MS-PBEl predicts that Y6Pt3Al2Ga (space group C2) (remark: doubtful: it includes the strain energy of another functional's geometry) has a formation energy of -0.90 eV/atom.